First-principles data

BaSrIr2Ge6 (Amm2) by TPSS (remark: doubtful: it includes the strain energy of another functional's geometry) => E_mix (ref. BaIrGe3 and SrIrGe3, both I4mm) 1.083 meV/atom